Computed values

| formula | symmetry | theory | remark | result |
|---|---|---|---|---|
| CaAlGa2 | Cmcm | hybrid DFT (HSE06) | - | computed band gap 0.00 eV |
| BaSnSeO6 | P312 | DFT (PBEsol) | doubtful | hole mass (harmonic mean over directions) 3.326 m_e |